crystal, symmetry, system, theory, remark, result
glassy InGaZnO₄, -, "O atom (bonded to 1 In, 1 Ga and 2 Zn; 3.26 Å from the defect) at an O vacancy holding one H (charge +1; as H on metal; the missing O was bonded to 1 In, 1 Ga and 1 Zn; nearest metals Ga at 2.0 Å, In at 2.3 Å, Zn at 2.5 Å, Ga at 2.8 Å and Ga at 3.2 Å)", DFT (r2SCAN), "not checked against measurements; a learned potential made the glass; without the cell's charged background, about 0.2 eV higher per unit of positive charge; with the core hole its sign may differ", "O 1s binding energy shift in the initial-state approximation, relative to the O mean in the pristine film 0.10 eV; initial-state ΔBE(O 1s) vs. the same atom without the defect 0.15 eV"
loss of Br⁺ from gas-phase RhCl₂Br⁺ leaving neutral RhCl₂, -, -, ωB97M-V//ωB97X-D3(BJ), not checked against measurements; a ground state's spin is unsure, dissociation energy (T = 0 K) 3.12 eV
loss of O⁺ from gas-phase AlO(OH)⁺ leaving neutral Al(OH), -, -, ωB97M-V//ωB97X-D3(BJ), not checked against measurements, dissociation energy (T = 0 K) 8.39 eV
interstitial-type H defect near the boundary of non-crystalline Al₂O₃ on non-crystalline In₃GaZn₂O₈, -, "0.5 Å into the amorphous Al2O3 from interface 2, bonded to 1 O at charge +1, bonded to 1 In + 1 Zn at charge -1", DFT (r2SCAN), one site in one model; its depth differs with its charge; the same calculation in HSE06 missed its lab check, effective correlation energy U for defect charge q = 0 -4.31 eV
monolayer MoS2 on a polar monolayer of CuBiP2S6, -, "2×2 on 1×1 cells, the polar layer strained to fit, as the polar layer's dipole switches from away from MoS2 to toward it", HSE06-D3(BJ) on r2SCAN+rVV10 geometries, not checked against measurements, change in the electrostatic potential step ΔV (vacuum above minus vacuum below) 0.560 V
Os grown pseudomorphically on V(110), -, -, r2SCAN+rVV10, this method missed its lab check on wetting; the slab's magnetism may be an artefact, "formation energy per atom of monolayer 2 relative to the unstrained bulk metal 0.86 eV; formation energy per atom of monolayer 3 relative to the unstrained bulk metal 0.48 eV; energy per atom for the first ML to go subsurface, under the outermost substrate layer 0.00 eV"
Cl-terminated Si(100)-(2×1) (one Cl per dimer atom), -, "Ga atom (in C2H6Ga; bonded to 2 C, and to Cl of the surface) of reacted GaMe3 (split into C2H6ClGa (with Cl from the slab, with no bond to the surface) and CH3 (on Si)), coverage 0.85 per nm²", HSE06 ΔSCF on r2SCAN+rVV10 geometries, "its lab check passed, but had no case like this; its calibration, in a metal, may not carry over; other products may be lower", "E_B(Ga 2p3/2) (adsorbate-free surface E_vac = 0, calibrated to one experimental line) 1123.25 eV"
c-C5H6 adsorbate on the (101̄1) facet of Ru, -, -, optB88-vdW//rev-vdW-DF2, "the same calculation in rev-vdW-DF2 missed its lab check; some starts fell apart, so it may be short-lived", "adsorption energy, with more negative values meaning stronger binding -2.50 eV; E_form using CH₄ gas and H₂ gas as references 3.48 eV"
the gas-phase reaction GaF3(thf) → GaF3 + THF, -, thf: tetrahydrofuran, a collision-limit estimate on ωB97M(2)//PBE0-D3(BJ), not checked against measurements, "log10 k_∞ (s⁻¹), upper bound, 200 °C 2.5; log10 k_∞ (s⁻¹), upper bound, 300 °C 5.1; log10 k_∞ (s⁻¹), upper bound, 400 °C 6.9"
reaction Ir(cod)Cp(g) + 1/4 CH3OH(g) → Ir(s) + cod(g) + CpH(g) + 1/4 CO(g), -, "cod: 1,5-cyclooctadiene", optB88-vdW//rev-vdW-DF2, "this method missed its lab check, putting depositions too far uphill", ΔE_elec of reaction 0.14 eV; reaction free energy at 200 °C with each gas at 1 bar -0.84 eV; reaction free energy at 300 °C with each gas at 1 bar -1.04 eV; reaction free energy at 400 °C with each gas at 1 bar -1.23 eV
isolated Zn atom dissolved in bond-switching-generated amorphous SiO₂ of standard density, -, "charge +1, Fermi level at mid-gap, mean over cells' lowest sites", PBEsol on r2SCAN geometries, not checked against measurements; the glass is a bond-switching model, solution energy with bulk zinc as the reference state 2.34 eV; dissolution energy with respect to a free Zn atom 0.76 eV
gaseous triplet CuH2(acac), -, acac: acetylacetonate, ωB97X-D3(BJ), "a species has a lower, rearranged form; a species is a high-lying triplet, not what would really form", permanent electric dipole moment (μ) 4.18 D
gas-phase dissociation ZrCp2Cl2 → ZrCpCl2 + Cp, -, -, r2SCAN-D4//ωB97X-D3(BJ), not checked against measurements, bond cleavage energy at 0 K 3.54 eV
bare α-Al2O3(0001), -, "surface Al atom (bonded to 3 O, and to O of the adsorbate; 0.3 Å above the adsorbate-free surface's top heavy atom) beside intact adsorbed EtOH, coverage 0.73 per nm²", HSE06 ΔSCF on r2SCAN+rVV10 geometries, -, ΔE_B(Al 2p3/2) relative to the substrate line -0.03 eV
the reaction TaCl5* → TaCl4* + Cl* on N-terminated ε-TaN(10-11), -, -, r2SCAN+rVV10//rev-vdW-DF2, this method puts whole depositions too far uphill, reaction energy with each species adsorbed separately -1.93 eV
gaseous triethoxyborane (B(OEt)3), -, "B atom (bonded to 3 O), isolated molecule", r2SCAN ΔSCF on r2SCAN+rVV10 geometries, -, binding energy E_b of the boron 1s level with respect to the vacuum level on a scale anchored to one measured peak 197.60 eV; B 1s binding energy shift relative to B bonded to 3 Cl in gas-phase BCl₃ -2.38 eV; initial-state contribution to the boron 1s chemical shift from boron with 3 bonded chlorine neighbours in BCl₃ vapour -2.96 eV; core-hole screening part of the B 1s CLS relative to B coordinated to 3 Cl in an isolated BCl₃ molecule 0.58 eV
dissociation of adsorbed AlHI into adsorbed AlH and I on the Al/Rh-terminated RhAl(110) surface, -, -, harmonic transition-state theory on rev-vdW-DF2, this method missed its lab check on barriers; a bond is so stretched that an adsorbate may be little more than its pieces, "log10(k_1/s⁻¹), forward step, T = 200 °C 6.8; log10(k_1/s⁻¹), forward step, T = 300 °C 7.8; log10(k_1/s⁻¹), forward step, T = 400 °C 8.4"
reaction Rh(EtCp)(cod)* + H* → Rh(cod)* + EtCpH* on Rh(211), -, "EtCpH: 1-ethylcyclopentadiene, cod: 1,5-cyclooctadiene", optB88-vdW//rev-vdW-DF2, "the same calculation in rev-vdW-DF2 missed its lab check; the barrier may be far too high, as the path may not begin at the reactant's lowest pose; only an estimate, as no saddle converged", transition-state energy relative to the separately adsorbed reactants 1.44 eV
Ti₆Ge₅, Ibam, "r2SCAN structure, axes c < a < b", r2SCAN with spin–orbit coupling, -, "ρ₀λ product along a (constant mean free path approximation) 25.6 ×10⁻¹⁶ Ω m²; ρ₀λ product along b (constant mean free path approximation) 42.8 ×10⁻¹⁶ Ω m²; product of bulk resistivity and electron mean free path for current along c, with constant mean free path 14.0 ×10⁻¹⁶ Ω m²; resistivity-mean free path product ρλ in the constant-λ approximation (from the orientationally averaged conductivity) 22.4 ×10⁻¹⁶ Ω m²"
"AlEt3 adsorbed on bare NiSi(010), in the setting Pnma, whose b is the shortest axis", -, "coverage 0.89 per nm², intact", r2SCAN+rVV10, "the thin slab distorts; the surface is metastable, as it has a lower form; at best metastable, as a reacted form is lower in r2SCAN+rVV10", "shortest bond from adsorbate Al to surface Ni 2.45 Å; shortest bond from adsorbate C to surface Ni 2.10 Å; largest Al-C bond length change, adsorbed minus free molecule 0.247 Å; largest C-H bond length change, adsorbed minus free molecule 0.024 Å; largest change in carbon-carbon bond length on adsorption -0.018 Å"
gaseous SiH3(NCO), -, name: (isocyanato)silane, binary-encounter-Bethe (BEB) theory on Hartree-Fock orbitals with an ωB97M-V threshold, not checked against measurements, total electron-impact ionization cross section at 12 eV 0.152 Å²; total electron-impact ionization cross section at 15 eV 0.779 Å²; total electron-impact ionization cross section at 20 eV 2.34 Å²; total electron-impact ionization cross section at 30 eV 5.05 Å²; total electron-impact ionization cross section at 50 eV 7.38 Å²; total electron-impact ionization cross section at 70 eV 7.99 Å²
"Sc–Re pair (neutral atoms, isolated)", -, "lowest electronic state found, relative to the separate atoms", scalar-relativistic Hartree-Fock, "not checked against measurements; lacks spin-orbit coupling, which matters here", pair interaction energy at an interatomic distance of 1.6 Å 10.32 eV; pair interaction energy at an interatomic distance of 1.8 Å 5.272 eV; pair interaction energy at an interatomic distance of 2 Å 3.079 eV
CH₃C(O)OOH + GeH₂F(SiH₃) reaction yielding CH₃COOH + GeHF(OH)(SiH₃) in water, -, "undissociated molecules at 1 mol/L in pure water, no explicit solvent", ωB97M-V/C-PCM//B3LYP-D4, checked against only a few measurements, Gibbs free energy of reaction at 25 °C -374.1 kJ mol⁻¹
β-Si3N4, P63/m, "B on Si's site next to interstitial H, charge -1, spin 1/2, about C1 symmetry, nucleus: H with 3 N at 2.35 to 2.50 Å and 2 Si at 2.57 to 2.63 Å, part of the defect and with the most spin", PBEsol on HSE06 geometries, this charge is never the stable one, ¹H Fermi contact coupling 1224 MHz; axial component b of the ¹H hyperfine tensor (with A∥ = a + 2b) -1.06 MHz; site spin magnetisation (Voronoi-cell integration) 0.747 electrons
the reaction TaCl5* + H* → TaCl4* + HCl* on Al-terminated Al3Ta(110), -, -, RPBE//rev-vdW-DF2, "only an estimate, as no saddle converged", transition-state energy relative to the separately adsorbed reactants 1.14 eV
polar Pca2_1 Hf₀.₅Zr₀.₅O₂(001) slab between the (110) faces of two molybdenum electrodes shorted together, -, "8 cation planes thick, ordered alloy, bcc Mo strained to fit the film, abrupt single-domain model, polarization counted from cubic fluorite, with 1/2 O removed and 1/2 N added for each outermost cation at its top interface, at the bottom electrode", TASK on r2SCAN+rVV10 geometries, the same calculation in r2SCAN+rVV10 missed its lab check; includes any change in the interface's bonding, Δφ_Bn on switching P from pointing toward the electrode to pointing away from it 0.19 eV
adlayer of SiH₃ on the Si-terminated (101̄2) surface of NbSi₂, -, 1.53 nm² cell, r2SCAN+rVV10//rev-vdW-DF2, not checked against measurements; at best metastable in rev-vdW-DF2, "mean reaction energy per adsorbate for forming the adlayer from SiH₄(g) and H₂(g), at 9.8 nm⁻² -0.12 eV"
amorphous In-Ga-Zn oxide (In:Ga:Zn = 4:2:3), -, "Zn atom (bonded to 4 O; 2.56 Å from the defect) at interstitial H (charge +1; as a hydroxyl; nearest metals Zn at 2.2 Å, Zn at 2.6 Å, In at 2.6 Å, In at 2.7 Å and In at 2.8 Å)", HSE06 on r2SCAN geometries, such values missed their lab check; a learned potential made the glass, zinc-67 quadrupolar coupling C_Q 19.9 MHz
gaseous Rh(EtCp)2⁺, -, "singlet, cation of: bis(ethylcyclopentadienyl)rhodium", ωB97X-D3(BJ), -, shortest distance from the central rhodium atom to a ligand carbon atom 2.162 Å; longest Rh–C distance from the central atom to a ligand 2.181 Å; EtCp-Rh-EtCp angle 179 degrees
amorphous InGaZnO₄ capped with amorphous Al₂O₃, -, "O vacancy with added F (charge +1; 2.3 Å into the amorphous InGaZnO4 from the interface; nearest its centre are F at 0.0 Å, Ga at 1.9 Å and Zn at 2.1 Å) in a stack", PBEsol on HSE06 geometries, atoms' shifts narrowly missed their lab check; one small model of the interface, "defect-induced initial-state ΔE_B(Ga 2p) for one atom at a distance of 1.9 Å from the defect center 0.47 eV; defect-induced initial-state ΔE_B(Zn 2p) for one atom at a distance of 2.1 Å from the defect center 0.44 eV; defect-induced initial-state ΔE_B(O 1s) for one atom at a distance of 2.7 Å from the defect center 0.79 eV; defect-induced initial-state ΔE_B(Ga 2p) for one atom at a distance of 2.7 Å from the defect center 0.56 eV; initial-state O 1s core-electron binding energy shift (ΔCEBE) induced by the defect on one atom lying 2.8 Å from its centre, the lower in value of 2 classes at that radius 0.21 eV; change in O 1s binding energy on introducing the defect (initial-state model, single atom, higher in value of 2 kinds of site 2.8 Å from the defect centre) 0.65 eV"
B-substituted wurtzite GaN (16.7% cation-site substitution), -, "(0001) film at -3% biaxial strain, one quasi-random Ga40B8N48 cell, single domain", DFT (LDA), the same calculation in r2SCAN+rVV10 missed its lab check, "clamped-film piezoelectric coefficient d33,f along the film normal -0.47 pm/V"
amorphous sp²-bonded BN, -, "reaction B-N + NH3 → B-NH2 + H-N of one molecule with one B-N bond, at one 1.5 Å bond picked as typical, with the attacked B bonded to 3 N, and the leaving N to 3 B at angles of 114° and 115° to the bond", PBE0-D3(BJ) on r2SCAN+rVV10 geometries, the glass is a bond-switching model, theoretical Γ-point band gap of the cell before the molecule is introduced 4.03 eV; theoretical Γ-point band gap of the supercell in the pre-reaction complex 3.97 eV; theoretical HOMO–LUMO gap of the product cell at Γ 4.09 eV